First-principles data

Q: What does optB86b-vdW give for trigonal Al2 B1 C1 Hf4 (No. 164)?
A: The density of states within about 0.2 eV of the Fermi energy is 0.489 states/eV per atom.

Q: What does HSE06 hybrid DFT give for HfRuN2 (Pmma)?
A: The density of states within about 0.2 eV of the Fermi energy is 0.294 states/eV per atom.